Simulation summary

Crystal  Symmetry  Method  Remark  Bulk modulus [GPa]
SnCd4O5  I4  MACE-MPA-0 (machine-learned potential)  -  104
Zr3SrBa2O9  Pmm2  rigid-ion Morse (force field)  doubtful  181
Ni2CoFe  I4/mmm  PET-OMat-S (machine-learned potential)  -  192
Al2PdIr2FeTi2  P-4m2  PET-OMat-S (machine-learned potential)  -  198
La2MgSiS6  R-3  PBEsol  -  71
PbCo2F6  P-31m  SevenNet-l3i5 (machine-learned potential)  -  63
half-Heusler SnNiHf  -  SevenNet-0 (machine-learned potential)  -  126
In3Sc9N2  P-3m1  PET-MAD-S 1.6 (machine-learned potential)  -  82
MnCo3Al2  P4/mmm  PBEsol  -  202
Hf2NbB6  P6/mmm  PBEsol  -  277
Ni2Cu2PtFe2  C2/m  EAM (force field)  -  159
NiPt6Fe  P4/mmm  EAM (force field)  -  270